Calculated properties

With r2SCAN+rVV10, we obtain for C14H8Br2O2 (P21212) an electron effective mass me* along the a direction of 4.3 mₑ and a me*[001] of 5.8 mₑ.

Calculations on Ti3Na2O7 (P21/m) with DFT-r2SCAN yield a conduction-band effective mass along b of 1.3 mₑ and a me*[001] of 35 mₑ.

With r2SCAN+rVV10, we obtain for Cs3TlCa2Br9 (P-3m1) an ab-plane effective electron mass of 2.9 mₑ and a me*[001] of 7.8 mₑ.

With r2SCAN+rVV10, we obtain for C5H11N2O5P (P-1) an electron effective mass at 9° from the a axis of 3.2 mₑ, an electron effective mass at 12° from the normal to the ac plane of 5.2 mₑ and an effective mass of electrons at an angle of 2° to the normal of the ab plane of 43 mₑ.

With DFT-r2SCAN, we obtain for GaHo4SbS9 (Aea2) a conduction-band effective mass along b of 2.0 mₑ, a me*[001] of 2.8 mₑ and an electron effective mass me* along the a direction of 9.1 mₑ.

Calculations on C24H27N3O8SZn (P1) with r2SCAN+rVV10 yield an electron effective mass me* along the a direction of 3.5 mₑ and a conduction-band effective mass at 5° from [01−1] of 26 mₑ.

Calculations on C16H19BrO3 (P-1) with r2SCAN+rVV10 yield a conduction-band effective mass at 13° from [10−1] of 23 mₑ and a conduction-band effective mass at 2° from [101] of 31 mₑ.

With r2SCAN+rVV10, we obtain for C2H8Cl6CuNZr (P21/c) an electron effective mass at 4° from the a axis of 7.0 mₑ and a conduction-band effective mass along b of 9.1 mₑ.

With DFT-r2SCAN, we obtain for Cd2SO6H2 (P21/c) an effective mass of electrons at an angle of 15° to the normal of the ab plane of 0.42 mₑ, an electron effective mass at 15° from the a axis of 0.44 mₑ and a conduction-band effective mass along b of 0.45 mₑ.

With r2SCAN+U, we obtain for Ga3FeLa4O12 (P-1) a me* (2° from [001]) of 25 mₑ, a conduction-band effective mass at 2° from [110] of 30 mₑ and a [1−10]-direction electron mass of 40 mₑ.

Calculations on CuNaSe2 (Pnnm) with DFT-r2SCAN yield a me*[001] of 0.29 mₑ, an electron effective mass me* along the a direction of 1.6 mₑ and a conduction-band effective mass along b of 2.1 mₑ.

With r2SCAN+rVV10, we obtain for Cs6OCl4 (R-3c) an ab-plane effective electron mass of 0.43 mₑ and a me*[001] of 0.44 mₑ.